formula, space group, case, functional, mean nearest-neighbour (NN) spacing [Å], shortest Si nearest-neighbour distance [Å], d_max from Si to its first coordination shell [Å]
W2MoSi6, C222, +2.25% shear strain between [100] and [001], PBE, 2.561, 2.552, 2.709